First-principles data

Task: estimate the DFT-r2SCAN result for Re3PN [Cmcm, No. 63].
Answer: atomic volume 12.3 Å³/atom

Q: What does r2SCAN+rVV10 give for Fr2CuTaS4 [C2, No. 5]?
A: The calculated band gap is 2.37 eV.

Task: estimate the r2SCAN+rVV10 result for CsHSeO4 [P21/c].
Answer: net magnetization 0.00 μB per atom

Task: estimate the DFT-r2SCAN result for C15 LuIr2.
Answer: formation energy -0.88 eV atom⁻¹